Computed values

ordered Mg0.8Zn0.2S0.4Se0.6 (Imm2), -1.5% biaxial strain parallel to (001) by DFT-r2SCAN → cell volume per atom 23.8 Å^3/atom
WVSe2Te2 (P3m1) by r²SCAN+rVV10 → net spin moment 0.17 μB/atom
ordered Mg0.2Hg0.8S0.6Te0.4 (I-4m2) by DFT-r2SCAN → volumetric mass density 6.696 g/cc, average nearest-neighbor distance 2.644 Å, a 4.401 Å, length of lattice vector c 30.17 Å, average of the 4 shortest interatomic distances from the Hg site 2.648 Å
Al3GaN3As (Pm) by PET-OMat-S (machine-learned potential) → cell volume per atom 13.4 Å^3/atom
YSF (Pnma), -3% (001) biaxial strain, out-of-plane dimension fixed by DFT-PBEsol (remark: without LO-TO splitting) → ω_max(Γ) 460 cm^-1
AlRbCl6 (P1) by DFT-PBEsol → ⟨ε_∞⟩ 2.505, long-wavelength index of refraction (isotropic average) 1.583
TiSc2N3 (Immm) by DFT-r2SCAN → formation energy per atom -2.11 eV/atom
SrKSb (P6_3/mmc) by DFT-PBEsol (remark: without LO-TO splitting) → ω_max(Γ) 145 cm^-1
PbTi10Si (C2/m) by DFT-PBEsol (remark: doubtful: it relaxed to a cell whose proportions differ from the given one's by over 8%; without LO-TO splitting) → ω_max(Γ) 291 cm^-1
Hf4CN2 (I-4m2) by DFT-PBEsol → lowest zone-centre optic mode frequency (negative when imaginary) 129.3 cm^-1
AlAsO4 (P3121) by DFT-r2SCAN → static ε_r 4.9
C2F6S (P2_1/m), under 2 GPa by PET-MAD-S 1.6+D3(BJ) (machine-learned potential) → cell volume per atom 12.0 Å^3/atom
Ca2MgF6 (P-31m), +1.5% axial strain in the [0001] direction by HSE06+BSE → lowest direct exciton binding energy 1.540 eV, lowest bright exciton energy 7.546 eV, BSE refractive index at 589 nm 1.509
Li4Cs4PoTe3 (I4mm) by DFT-PBEsol → static ε_r 9.0
ordered AgTe0.25S1.75 (P1) by DD-RSH-CAM → calculated minimum direct band gap 2.718 eV
ZrSeTe (P-3m1) by HISS → calculated E_gap 0.00 eV